Simulation summary

PET-MAD-S 1.6 (machine-learned potential) predicts that Hg5S3Te2 (I-4m2) has an enthalpy of formation of -0.2 eV atom⁻¹.
r2SCAN meta-GGA gives D022 VPd3 (+4.5% shear strain between [100] and [001]) an average nearest-neighbor distance ⟨d_NN⟩ of 2.674 Å, a minimum first-shell distance around Pd of 2.670 Å and a distance from Pd to its farthest first-shell neighbor of 2.807 Å.
r²SCAN+D3(BJ)-ATM gives strontium calcium molybdenum oxide (SrCaMo2O8) (I-4) a Γ-point frequency of the computational cell's topmost phonon branch of 904.6 1/cm and a mixing energy relative to CaMoO4 and SrMoO4 in the I41/a structure of 8.204 meV per atom.
r2SCAN meta-GGA predicts that Ga5SbAs4 (I-4m2) has an enthalpy of formation of -0.4 eV atom⁻¹.
DFT (PBEsol) predicts that the Y-Ir-Zn compound Y2Ir2Zn (Immm) has an enthalpy of formation of -0.7 eV atom⁻¹.
PET-OMat-S (machine-learned potential) gives InBPSb (Pmm2) a min. optical phonon freq. at Γ (imag. as negative) of 17.26 1/cm.
SCAN predicts that PbMgSSe (R3m) (remark: doubtful: it includes the strain energy of another functional's geometry) has an enthalpy of formation of -1.0 eV atom⁻¹.
DFT (PBEsol) predicts that the Zr-Mo-Pt compound ZrMoPt4 (Pmmm) has an enthalpy of formation of -0.7 eV atom⁻¹.